r²SCAN predicts that a neutral Pd vacancy (next to 3 In and 9 Pd) in Pd5In (R32) (24-atom cell) has a D(E) averaged from about 0.4 eV below to about 0.4 eV above EF of 0.842 states/eV per atom. HSE gives ordered AlP₀.₅As₀.₅ (R-3m, No. 166) a D(E) averaged from about 0.4 eV below to about 0.4 eV above EF of 0.246 states/eV per atom.